HSE run on SrCuGe₃ [I4mm, #107] finished: formation energy = -0.31 eV per atom